[HISS] oxygen-vacancy–hydrogen complex near the interface of an amorphous SiO2 film on amorphous InGaZnO4, 1.3 Å deep in a-InGaZnO4, measured from interface 1 (remark: one site in one model; a metastable level in HSE06; the glass itself may hold the carrier; the passivant doesn't stay bonded at the defect; includes a wider rearrangement of the stack; the same calculation in HSE06 missed its lab check): defect level (+2/+1) above EV of a-InGaZnO4 = 2.72 eV
[HISS] near-interfacial V_O defect containing 2 added F atoms, a-Al2O3 on a-InGaZnO4, 0.2 Å deep in a-InGaZnO4, measured from interface 1 (remark: one site in one model; the same calculation in HSE06 missed its lab check): defect level (+2/0) above EV of a-InGaZnO4 = 1.90 eV